First-principles data

Formula, Theory, Remark, ΔH‡_298K for a single step [kJ/mol]
gas-phase reaction Ag(OtBu) → Ag(OH) + Me2C=CH2, PBE0-D3(BJ)//ωB97M-V, not checked against measurements, 193.7